At the PET-OMAD-S (machine-learned potential) level, ordered In₀.₂₅Al₀.₇₅P₀.₂₅Sb₀.₇₅ in R3m shows a bulk modulus of 53 GPa.

At the HSE06 level, YSc₂Si₄ in Immm shows a bulk modulus of 106 GPa.

At the PBEsol level, ordered BeGeP₁.₅As₀.₅ in C2 shows a bulk modulus of 86 GPa.

According to PBEsol, HfSc₅Ru₈In₂ in P2/m has a bulk modulus of 172 GPa.